- BiSb2GaSe6, neutral vacant antimony site (5-fold site) in a sheet, simulation box of 20 atoms: GAM total magnetization of the cell 1 μ_B, highest spin magnetic moment among all atomic sites 0.260 μ_B
- 413 MAX phase Ti4AlN3, sulfur-for-nitrogen substitution (site 2 of 2), doped with 16.7% sulfur: PBEsol (remark: doubtful) total magnetization of the cell 0.377 μ_B, highest spin magnetic moment among all atomic sites 0.118 μ_B
- MgC2O4 in P21/c, Li substituting for Mg, 1 in 4: PBEsol total magnetization of the cell 1 μ_B, highest spin magnetic moment among all atomic sites 0.112 μ_B
- trigonal Ba3Mg2Cu2Sb4 in No. 164, lanthanum-for-barium substitution (12-fold site), substituted fraction x = 1/12: r2SCAN+D3(BJ)-ATM (remark: doubtful) total magnetization of the cell 0.000 μ_B, highest spin magnetic moment among all atomic sites 0.000 μ_B
- monoclinic In3Ga4AsSb6 in No. 8, neutral antisite indium on the antimony sublattice (site 1 of 6), simulation box of 42 atoms: r²SCAN (remark: doubtful: the moment doesn't fit the electron count, so bands are partly filled on this k-mesh) total magnetization of the cell 0.739 μ_B, highest spin magnetic moment among all atomic sites 0.104 μ_B
- chalcopyrite cadmium silicon arsenide in No. 122, manganese-for-silicon substitution, doped with 10% manganese: PBEsol total magnetization of the cell 3 μ_B, highest spin magnetic moment among all atomic sites 2.999 μ_B
- monoclinic ordered Mg0.5Zn0.5S0.25Te0.75 in No. 6, neutral vacant zinc site (site 2 of 2), simulation box of 32 atoms: r²SCAN (remark: doubtful: the moment doesn't fit the electron count, so bands are partly filled on this k-mesh) total magnetization of the cell 1.25 μ_B, highest spin magnetic moment among all atomic sites 0.206 μ_B
- tetragonal Ba2ZrCrO6 in No. 139, neutral vacant oxygen site, simulation box of 30 atoms: HSE06 total magnetization of the cell 8 μ_B, highest spin magnetic moment among all atomic sites 2.432 μ_B
- orthorhombic KH2CoPO5 in No. 31, neutral vacant potassium site, simulation box of 40 atoms: r2SCAN+rVV10 total magnetization of the cell 13 μ_B, highest spin magnetic moment among all atomic sites 2.796 μ_B
- orthorhombic Ag2GeS3 in No. 36, rhenium-for-germanium substitution, doped with 25% rhenium: r²SCAN total magnetization of the cell 1 μ_B, highest spin magnetic moment among all atomic sites 0.502 μ_B
- monoclinic Ga5Al2P7 in No. 8, neutral antisite gallium on the phosphorus sublattice (site 4 of 7), simulation box of 42 atoms: r²SCAN (remark: doubtful: the moment doesn't fit the electron count, so bands are partly filled on this k-mesh) total magnetization of the cell 1.186 μ_B, highest spin magnetic moment among all atomic sites 0.166 μ_B
- trigonal Ba3Ti2MnO9 in No. 164, neutral vacant titanium site, simulation box of 30 atoms: r²SCAN (remark: doubtful: the moment doesn't fit the electron count, so bands are partly filled on this k-mesh) total magnetization of the cell 6.37 μ_B, highest spin magnetic moment among all atomic sites 2.551 μ_B
- rutile germanium dioxide in No. 136, gold-for-germanium substitution, substituted fraction x = 1/8: SOGGA (remark: doubtful) total magnetization of the cell 0.500 μ_B, highest spin magnetic moment among all atomic sites 0.211 μ_B
- hexagonal LaCo in No. 194, iridium-for-cobalt substitution, substituted fraction x = 1/16: HISS (remark: doubtful) total magnetization of the cell 7.777 μ_B
- Ba6Ni5O15 in R32, As substituting for Ni (site 2 of 3), 1 in 5: PBEsol+U total magnetization of the cell 3 μ_B, highest spin magnetic moment among all atomic sites 1.751 μ_B
- Pb6S5Te in P-3m1, Bi substituting for S (site 2 of 3), 1 in 15: LDA (remark: doubtful: the moment doesn't fit the electron count, so bands are partly filled on this k-mesh) total magnetization of the cell 0.576 μ_B, highest spin magnetic moment among all atomic sites 0.160 μ_B
- orthorhombic ordered In0.75Al0.25As in No. 38, neutral vacant arsenic site (next to 2 Al and 2 In), simulation box of 32 atoms: PBEsol (remark: doubtful) total magnetization of the cell 0.083 μ_B, highest spin magnetic moment among all atomic sites 0.009 μ_B
- LiNbO2 in P63/mmc, Ag substituting for Nb, 1 in 8: SCAN+rVV10 total magnetization of the cell 2 μ_B, highest spin magnetic moment among all atomic sites 0.374 μ_B
- orthorhombic red lead in No. 55, phosphorus-for-oxygen substitution (3-fold site), substituted fraction x = 1/16: LDA (remark: doubtful) total magnetization of the cell 0.375 μ_B, highest spin magnetic moment among all atomic sites 0.171 μ_B
- Te4O9 in R-3, Ir substituting for Te (6-fold site), 1 in 16: r2SCAN+rVV10 total magnetization of the cell 3 μ_B
- Li2TiTeO6 in R3, Mn substituting for Li (3-fold site), 1 in 8: PBEsol+SOC (remark: doubtful: the moment doesn't fit the electron count, so bands are partly filled on this k-mesh) total magnetization of the cell 4.888 μ_B, highest spin magnetic moment among all atomic sites 4.342 μ_B, largest orbital moment magnitude on any atom 0.003 μ_B
- InMoO4F in C2/m, P substituting for O (site 3 of 3), 1 in 16: r2SCAN+rVV10 total magnetization of the cell 1 μ_B, highest spin magnetic moment among all atomic sites 0.445 μ_B
- BeTe in F-43m, Ge substituting for Te, 1 in 27: LDA (remark: doubtful: the moment doesn't fit the electron count, so bands are partly filled on this k-mesh) total magnetization of the cell 1.261 μ_B, highest spin magnetic moment among all atomic sites 0.272 μ_B
- tetragonal Fe2TlSe2 in No. 139, cobalt-for-iron substitution, substituted fraction x = 1/10: WC total magnetization of the cell 31.05 μ_B, highest spin magnetic moment among all atomic sites 3.001 μ_B